First-principles data

Q: What does RPBE on r²SCAN geometries give for trigonal Ta2C in P-3m1?
A: The heat of formation (against diamond) is -0.7 eV/atom.

Task: estimate the PBE0-D3(BJ)//ωB97X-D3(BJ) result for the gas-phase dissociation InHMeCl → InHCl + CH3 (remark: not checked against measurements).
Answer: bond dissociation energy D_0 2.59 eV

Task: estimate the r²SCAN+rVV10 result for CF2/anatase-TiO2(101), clean surface (associative (non-dissociative) adsorption at 0.86 nm⁻²) (remark: at best metastable, as a reacted form is lower in r2SCAN+rVV10).
Answer: substrate deformation energy E_def,sub 1.17 eV, distortion energy of the adsorbate, E_dist,ads 0.12 eV, interaction energy (E_int) of the distorted fragments, adsorbate and surface -2.90 eV, nonlocal dispersion contribution to the adsorption energy -0.17 eV, ΔZPE of adsorption 0.11 eV and highest harmonic vibrational frequency of the adsorbate 1155 cm^-1

Q: What does rev-vdW-DF2 give for the Br_Ir defect 2.3 Å beneath the Al/Ir-terminated (110) surface of IrAl?
A: The height of Br relative to the top atomic plane of the clean surface is -1.71 Å, the displacement Δr of Br from its nominal lattice site is 0.68 Å, the Br–Al NN distance is 2.65 Å, the Br–Ir NN distance is 2.66 Å, the net charge on bromine (Bader partitioning) is -0.69 e and the greatest distance moved by a host atom is 0.56 Å.

Task: estimate the harmonic transition-state theory on r²SCAN+rVV10//rev-vdW-DF2 result for the surface reaction Al(CH3)3Cl(ads) + Rh(PF3)2(ads) → Rh(CH3)(PF3)2(ads) + Al(CH3)2Cl(ads) on Rh(211) (remark: the same calculation in rev-vdW-DF2 missed its lab check on barriers; only an estimate, as no saddle converged; the slab's lower magnetic state isn't used).
Answer: log₁₀(k_−1/s⁻¹), reverse step, per site with θ = 1 for each reacting adsorbate, T = 300 °C -5.3

Task: estimate the HSE06 on r²SCAN geometries result for an O atom (bonded to 3 Ga at 1.87 to 1.96 Å) in amorphous gallium-zinc oxide (5:1 Ga:Zn) (melt-quench model no. 1, without defects) (remark: such values missed their lab check; a learned potential made the glass).
Answer: ¹⁷O QCC (C_Q) 5.54 MHz

Task: estimate the DFT-HSE06 result for near-interface O vacancy in Al2O3/GaN(0001) (interface 1: amorphous Al2O3 on the (0001) Ga-terminated face of GaN, site 0.8 Å into the Al2O3, bonded to 2 Al + 1 Ga) (remark: one site in one model; a lower structure may be missing; this method missed its lab check).
Answer: (+2/0) charge transition level above the VBM of GaN 2.05 eV, depth of the (+2/0) level below the GaN conduction band minimum 1.16 eV, Et − Ev (+2/0), a-Al2O3 2.56 eV and energy from the +2/0 transition level up to the amorphous Al2O3 CBM 2.88 eV

Task: estimate the r²SCAN + T-matrix and Boltzmann transport result for a vacancy on Ga's site in β-Ga2O3 in C2/m (octahedral Ga site, -3 charge state, free-carrier scattering neglected, defect concentration 1×10²⁰ cm⁻³, directionally averaged) (remark: this method missed its lab check on dopants that give free carriers; the defect's scattering is probably a little low; a lower structure may have been missed; this charge state may not be the stable one).
Answer: 300 K lattice thermal conductivity with phonon MFPs boundary-limited to 20 nm 4.87 W/m-K, 300 K lattice thermal conductivity with phonon MFPs boundary-limited to 100 nm 7.38 W/m-K and 300 K lattice thermal conductivity with phonon MFPs boundary-limited to 1000 nm 11.0 W/m-K

Task: estimate the TASK on r²SCAN+rVV10 geometries result for 2H-phase WS2 (P63/mmc) with 2% V-for-W substitution (dopant concentration 3.7×10²⁰ cm⁻³) (layered bulk, neutral dopants in a periodic supercell, undoped r2SCAN+rVV10 lattice parameters, without SOC) (remark: the same calculation in HSE06 missed its lab check).
Answer: computed change in Eg with doping (host-like valence edge to host-like conduction edge) -0.040 eV

Q: What does PBEsol ΔSCF on r²SCAN+rVV10 geometries give for a surface O atom (bonded to 3 Hf, and to Mo of the adsorbate; 1.1 Å below the adsorbate-free surface's top heavy atom) beside intact adsorbed MoF6 on hydroxylated monoclinic HfO2(-111) surface (2.3 terminal OH/nm², 2.3 bridging OH/nm²) (0.76 nm⁻² coverage) (remark: its lab check passed, but had no case like this; partly dissociated, with a bond stretched by over 18%)?
A: The O 1s core-level binding energy (CLBE, from the surface's pre-adsorption vacuum level, aligned to one measured peak) is 536.11 eV and the O 1s binding energy shift relative to the substrate peak is 0.76 eV.

Task: estimate the transition-state theory on RPBE//r²SCAN+rVV10 result for the etch step (*Si)2(*SiH)Si(CH3) + HCl(g) → (*Si)2SiCl(CH3) + *SiH2 (HCl breaking the Si-Si dimer bond) on Si(100)-(2×1), with one H on each dimer atom (1.18 nm² cell) (remark: r2SCAN+rVV10 missed its lab check on barriers).
Answer: log10(r/s⁻¹) for barrier crossing per vacant site from the gas at 1 Torr and 25 °C -23.2, log10(r/s⁻¹) for barrier crossing per vacant site from the gas at 1 Torr and 250 °C -12.0 and log10(r/s⁻¹) for barrier crossing per vacant site from the gas at 1 Torr and 600 °C -5.9

Q: What does ωB97M-V without VV10//ωB97X-D3(BJ) give for gaseous SiH2(C2H4) (name: (ethylene)dihydridosilicon)?
A: The permanent electric dipole moment is 0.01 D.

Task: estimate the RPBE//rev-vdW-DF2 result for the dissociation of adsorbed WF5 into adsorbed WF4 and F on W(110) (remark: this method puts whole depositions too far uphill).
Answer: ΔE of reaction with adsorbates at infinite separation -0.55 eV

Q: What does rev-vdW-DF2 give for Ta(CH3C(CH2)(CH3)N) adsorbed on N-terminated ε-TaN(10-11)?
A: The r(Ta–N) within the adsorbate is 1.93 Å and the r(C–N) within the adsorbate is 1.46 Å.

Q: What does DD-PBE0 on HSE06 geometries give for the F interstitial in monoclinic InGaZnO4 in P2/m (Ga and Zn ordered in rows, charge 0, spin 1/2, about Cs symmetry, nucleus: O with 2 Ga at 1.81 to 2.00 Å, with the most spin)?
A: The a_iso(¹⁷O) is -32.6 MHz, the electron–nuclear dipolar coupling constant T for ¹⁷O (A∥ = A_iso + 2T) is -92.7 MHz, the oxygen-17 quadrupole coupling constant (QCC) is -8.59 MHz and the N↑ − N↓ in the atom's Voronoi cell is 0.566 electrons.

Q: What does r²SCAN+rVV10 give for the reaction N-H* + HfCl4 → N-HfCl3* + HCl (first ligand exchange) on amorphous Si3N4 with 4.3 NH2 and 4.3 NH per nm² (A = 1.16 nm² per surface cell) (remark: not checked against measurements; one patch of a glass that a learned potential made)?
A: The pre-reaction adsorption energy, negative when bound is -2.07 eV.